TiSi in Cmmm, (010) surface, 10.5 Å film / WC / density of electronic states g(E) within roughly 0.2 eV on either side of the Fermi level 0.708 states/eV per atom